Computed values

formula & space group & case & theory & remark & result \\
\hline
BiSb3Te6 & Imm2 & (100) surface, film thickness 6.5 Å & HISS & doubtful & N(E) within ~0.2 eV of EF 0.308 states/eV per atom \\
SrPtAgGa2 & P4/nmm & - & PBEsol & - & N(E) within ~0.2 eV of EF 0.525 states/eV per atom \\
TiPtPdAu & I-4m2 & (100) surface, 7.9 Å film & r2SCAN+SOC & - & N(E) within ~0.2 eV of EF 0.867 states/eV per atom \\
Ti6TaIn5 & Cmmm & (010) surface, film thickness 13.1 Å & HSE06 & - & N(E) within ~0.2 eV of EF 0.808 states/eV per atom \\
Co3Si & Pmmn & - & PBEsol+SOC & - & N(E) within ~0.2 eV of EF 1.119 states/eV per atom; maximum spin magnetic moment on a single atom 1.075 Bohr magnetons; largest magnitude of the atomic orbital moment μL 0.043 Bohr magnetons \\
LaIrIn2 & Cmcm & (010) surface, film thickness 5.1 Å & r²SCAN & - & N(E) within ~0.2 eV of EF 0.879 states/eV per atom \\
ordered Mg2IrGe0.5Si0.5 & P-6m2 & (11-20) surface, film thickness 4.2 Å & HSE06 & - & N(E) within ~0.2 eV of EF 0.600 states/eV per atom \\
La6CSb2 & Fm-3m & (111) surface, film thickness 11.5 Å & PBEsol & - & N(E) within ~0.2 eV of EF 1.240 states/eV per atom \\
HfTi2C3 & I4/mmm & (110) surface, film thickness 13.3 Å & HSEsol & - & N(E) within ~0.2 eV of EF 0.106 states/eV per atom \\
CaNiSi2 & P6_3/mmc & (11-20) surface, film thickness 7.7 Å & HSE06 & - & N(E) within ~0.2 eV of EF 0.284 states/eV per atom \\
PdNi4S8 & F-43m & (001) surface, film thickness 9.4 Å & PBEsol & - & N(E) within ~0.2 eV of EF 0.543 states/eV per atom \\
Au2SnBi & Pmmn & (100) surface, 8.8 Å film & HISS+SOC & doubtful & N(E) within ~0.2 eV of EF 0.413 states/eV per atom \\
Mn2Co3Al & Cmmm & (010) surface, 5.9 Å film & HSE06 & - & N(E) within ~0.2 eV of EF 0.261 states/eV per atom; near-EF spin polarization 17.94 %; maximum spin magnetic moment on a single atom 3.882 Bohr magnetons \\
MgZr2Ti & P4/mmm & (110) surface, 4.3 Å film & SOGGA & doubtful & N(E) within ~0.2 eV of EF 1.290 states/eV per atom \\
Sc3RhAl3Si2 & P-62m & (10-10) surface, film thickness 17.1 Å & PBEsol & - & N(E) within ~0.2 eV of EF 0.391 states/eV per atom \\
MgAu6Zn5 & Immm & (001) surface, 6.6 Å film & HISS & - & N(E) within ~0.2 eV of EF 0.331 states/eV per atom \\
ZrPd2Si2 & Cmc21 & (010) surface, 5.6 Å film & r2SCAN+D3(BJ)-ATM+SOC & - & N(E) within ~0.2 eV of EF 0.423 states/eV per atom \\
Sc3Rh2Pt & P4/mmm & (101) surface, film thickness 9.1 Å & r²SCAN & - & N(E) within ~0.2 eV of EF 0.441 states/eV per atom \\
Ba2InO4 & I4/mmm & (001) surface, film thickness 6.6 Å & r²SCAN & - & N(E) within ~0.2 eV of EF 1.215 states/eV per atom \\
Hf2ZrRhAu2Al3 & Amm2 & (010) surface, film thickness 5.8 Å & r2SCAN+SOC & - & N(E) within ~0.2 eV of EF 0.695 states/eV per atom \\
Ti2RuSi2 & - & (100)-oriented film, ≈9-Å-thick layer with the outermost Ti substituted by V, indices in the ordered crystal's lattice basis & MS1 & - & N(E) within ~0.2 eV of EF 0.725 states/eV per atom \\
HfNiAuAl & P-3m1 & (10-10) surface, film thickness 7.3 Å & r²SCAN & - & N(E) within ~0.2 eV of EF 0.626 states/eV per atom \\
TiW6 & R-3 & (11-20) surface, film thickness 17.6 Å & PBEsol & - & N(E) within ~0.2 eV of EF 0.648 states/eV per atom \\
Nb2CSe2 & P-3m1 & sheet, 1 layer & GAM & - & N(E) within ~0.2 eV of EF 0.197 states/eV per atom \\
RhAl8 & I4/mmm & - & WC & - & N(E) within ~0.2 eV of EF 0.476 states/eV per atom \\
Pt7Pd2 & P-31m & (0001) surface, film thickness 20.3 Å & WC & - & N(E) within ~0.2 eV of EF 1.988 states/eV per atom \\
BaPdP & P-6m2 & (11-20) surface, film thickness 6.2 Å & HSE06 & - & N(E) within ~0.2 eV of EF 0.434 states/eV per atom \\
MgYAl4 & - & (100)-oriented film, thickness ≈ 9 Å, indexed as {11-20} in the underlying hexagonal cell, Cd substituted for the outermost Mg & r²SCAN & - & N(E) within ~0.2 eV of EF 0.443 states/eV per atom \\
In2GaNSb2 & P3m1 & - & PBEsol & - & N(E) within ~0.2 eV of EF 0.234 states/eV per atom; Voigt–Reuss–Hill shear modulus 21.25 GPa; Hill-averaged Young's modulus 56.57 GPa; C11 81.31 GPa; C12 40.07 GPa; C13 37.96 GPa \\
ZrNbMn2 & Fm-3m & (110) surface, film thickness 4.4 Å & r²SCAN & - & N(E) within ~0.2 eV of EF 0.886 states/eV per atom; near-EF spin polarization -9.70 %; maximum spin magnetic moment on a single atom 3.167 Bohr magnetons \\
Sc2Ir3Zn & P-3m1 & (11-20) surface, film thickness 13.3 Å & optB86b-vdW & - & N(E) within ~0.2 eV of EF 0.551 states/eV per atom \\
HfPdZn2 & F-43m & (110) surface, film thickness 8.9 Å & MS-PBEl & - & N(E) within ~0.2 eV of EF 0.639 states/eV per atom \\